Simulation summary

We ran r2SCAN meta-GGA on AsFr4Tl5 (I4, #79) and found that its mean Bader charge on francium atoms is 0.68 e, its mean Bader charge on thallium atoms is -0.36 e and its mean Bader charge on arsenic atoms is -0.92 e.
When AmBiO3 (C2/m, #12) is calculated with r2SCAN meta-GGA, the electron effective mass m* is 5.20 m0.
When Cl6Cs2Ta (Fm-3m, #225) is calculated with r2SCAN+rVV10 shifted to the HSE06 gap, the direct absorption coefficient at 589 nm is 0.00 per μm and the ideal solar conversion efficiency of a 0.5 micron thick PV cell without phonon-assisted absorption is 8.4 %.
We ran r2SCAN meta-GGA on CoFeP2 (Pmn21, #31) and found that its bulk modulus is 217 GPa.
When Ta5SnB2 (I4/mcm) is calculated with r2SCAN meta-GGA, the imaginary dielectric function ε2 (interband only) at 0.5 eV is 33, the imaginary dielectric function ε2 (interband only) at 0.75 eV is 37, the imaginary dielectric function ε2 (interband only) at 1 eV is 39, the imaginary dielectric function ε2 (interband only) at 1.25 eV is 30, the imaginary dielectric function ε2 (interband only) at 1.5 eV is 27 and the imaginary dielectric function ε2 (interband only) at 2 eV is 22.
We ran r2SCAN meta-GGA on Ge5La2Ru3 (Ibam, #72) and found that its Drude plasma frequency is 1.49 eV, its root mean square (RMS) electron velocity on the Fermi surface is 3.19 ×10⁵ m/s, its product of resistivity and mean free path is 77.8 ×10⁻¹⁶ Ω m², its plasma frequency along the direction where it is lowest is 1.01 eV, its plasma frequency along the direction where it is highest is 1.89 eV and its ρλ product along the best axis is 54.4 ×10⁻¹⁶ Ω m².
We ran r2SCAN meta-GGA on DyNiIn2 (Cmcm) and found that its minimum Ni–In interatomic distance is 2.65 Å and its minimum Dy–Ni interatomic distance is 2.91 Å.
When La3PtAl3Ge2 (P-62m) is calculated with r2SCAN meta-GGA, the bulk modulus is 76 GPa.